When perovskite-type SrTiO<sub>3</sub> co-doped on the Ti sublattice with 1 Al and 1 Nb per 4 formula units (lowest-energy configuration found, zero stress, space group P4/m, pseudocubic axes with a ≤ b ≤ c) is calculated with PBEsol on r²SCAN+rVV10 geometries (remark: not checked against measurements), the mean Born effective charge Z*<sub>aa</sub> of Al is 4.02 e, the average Born effective charge of Al along the b axis is 4.02 e, the average dynamical effective charge of aluminum in the c direction is 4.06 e, the mean Born effective charge Z*<sub>aa</sub> of Ti is 6.32 e, the average Born effective charge of Ti along the b axis is 6.32 e and the average dynamical effective charge of titanium in the c direction is 7.24 e. When MoF<sub>6</sub> + Si<sub>2</sub>H<sub>6</sub> → MoHF<sub>5</sub> + SiH<sub>3</sub>SiH<sub>2</sub>F (gas-phase ligand exchange) is calculated with transition-state theory with Eckart tunneling on CCSD(T)//ωB97X-D3(BJ) (remark: not checked against measurements; its basis overbinds saddles with such heavy atoms, so the barrier is probably too low), the log10 of the high-pressure-limit rate constant (cm³ molecule⁻¹ s⁻¹) at 100 °C is -26.7, the log10 of the high-pressure-limit rate constant (cm³ molecule⁻¹ s⁻¹) at 200 °C is -24.0, the log10 of the high-pressure-limit rate constant (cm³ molecule⁻¹ s⁻¹) at 300 °C is -22.2 and the log10 of the high-pressure-limit rate constant (cm³ molecule⁻¹ s⁻¹) at 400 °C is -21.0. When the reaction Ru(tmm)* + O* → Ru* + CH2C(CH2)CH2O* on Ru(10-11) (tmm: trimethylenemethane) is calculated with rev-vdW-DF2 (remark: this method missed its lab check; the saddle is only one stage's, and another may be higher; DFT didn't follow the whole path), the ΔE‡ from the separately adsorbed reactants is 2.18 eV. We ran r²SCAN-D4//ωB97X-D3(BJ) on OH⁻ formation from BF(OH)<sub>2</sub> by gas-phase DEA with loss of neutral BF(OH) (remark: not checked against measurements) and found that its E<sub>th</sub> (thermochemical, 0 K) is 4.47 eV. We ran rev-vdW-DF2 on the dissociation of SiOC(CF<sub>3</sub>)(CHC(CF<sub>3</sub>)(O))* into hfac* and Si* on Ir(111) (hfac: hexafluoroacetylacetonate) and found that its d<sub>TS</sub>(O-Si), breaking bond is 2.43 Å, its rigid-slab imaginary frequency at the first-order saddle point, given as a positive number is 143 cm^-1, its net Bader charge of the adsorbate at the transition state is 0.07 e and its change in forward activation energy on including zero-point energy is -0.02 eV. When the gas-phase dissociative electron attachment e⁻ + SiMe3(nPr) → SiMe3⁻ + nPr is calculated with B2GP-PLYP-D3(BJ)//ωB97X-D3(BJ) (remark: not checked against measurements), the E<sub>th</sub> (thermochemical, 0 K) is 2.94 eV. We ran r²SCAN+rVV10 on ZrO<sub>2</sub> in the polar orthorhombic Pca2_1 phase ((111) layer biaxially strained by -1%) (remark: not checked against measurements) and found that its lattice constant a is 5.247 Å, its unit-cell parameter b is 5.043 Å and its c is 5.066 Å. We ran r²SCAN-D4/SMD//B3LYP-D4 on water-induced rupture of the Ge–Ge bond in the model germanium cluster Ge(GeH<sub>3</sub>)(OH)<sub>2</sub>-GeH<sub>3</sub> with the aid of HF in aqueous medium (3 more waters included explicitly, 1 mol dm⁻³ etchant, proceeds directly with no adduct) (remark: this method missed its lab check; ωB97M-V's barriers for Ge and SiGe are far above those from measured etch rates) and found that its activation free energy at 25 °C (largest rise from the reactants or any earlier minimum) is 129.9 kJ/mol and its common logarithm of the transition-state theory (TST) rate per bond per second in 1 molar etchant at 25 °C is -10.0. When the reaction P=O + HF → P(F)-OH of one molecule with one P=O bond in BPSG with an atomic ratio B:P:Si = 3:2:14 (modeled as Si<sub>28</sub>B<sub>6</sub>P<sub>4</sub>O<sub>75</sub>) (lowest obtained in a survey of bonds of the same type) is calculated with PBE0-D3(BJ) on r²SCAN+rVV10 geometries (remark: barely checked against measurements; the glass is a bond-switching model; probably about 0.2 eV too low, to judge by coupled cluster on molecules), the ΔE‡ (relative to the separated gas molecule and glass) is 0.19 eV. When C<sub>2</sub>H<sub>2</sub>* + O* -> CHC* + OH* on Pt (111) is calculated with harmonic transition-state theory on r²SCAN+rVV10//rev-vdW-DF2 (remark: the same calculation in rev-vdW-DF2 missed its lab check on barriers), the log10(k<sub>f</sub>/s⁻¹) at 200 °C, per site at unit coverages is -2.2, the log10(k<sub>f</sub>/s⁻¹) at 300 °C, per site at unit coverages is 0.5, the log10(k<sub>f</sub>/s⁻¹) at 400 °C, per site at unit coverages is 2.4 and the log10 k<sub>b</sub> (s⁻¹ per site, unit coverages) at 300 °C is 5.2. We ran r²SCAN+rVV10 on P42/nmc tetragonal ZrO<sub>2</sub>, Ga on 12.5% of cation sites, compensating O vacancies on 3.12% of O sites (film constrained in plane to the (111) net of the polar phase, biaxially strained by -2%, own lowest-energy orientation, alloy modeled by one Zr<sub>28</sub>Ga<sub>4</sub>O<sub>62</sub> SQS) (remark: this method missed its lab check; the tetragonal cell is distorted, and is tetragonal only on average) and found that its tr(ε^S)/3 (static, relative) is 26.7, its static relative permittivity perpendicular to the film plane, strain held fixed, 4-fold axis inclined about 55° to the normal is 25.8, its lowest principal static κ at fixed strain is 23.1, its intermediate principal static dielectric constant at constant strain is 26.5 and its highest principal static k value at fixed strain is 30.6. When a free-standing (011) film of 8 cation layers cut from monoclinic (P21/c) HfO2 (with 2 × (O replaced by 2 F) on each face per 37 Å² cell) is calculated with r²SCAN+rVV10 (remark: not checked against measurements), the mean Bader charge of the cations in cation layer 1, counted inward from the surface and averaged over the two faces is 2.70 e, the mean Bader charge of the cations in cation layer 2, counted inward from the surface and averaged over the two faces is 2.67 e, the mean Bader charge of the cations in cation layer 3, counted inward from the surface and averaged over the two faces is 2.65 e and the mean Bader charge of the cations in cation layer 4, counted inward from the surface and averaged over the two faces is 2.65 e.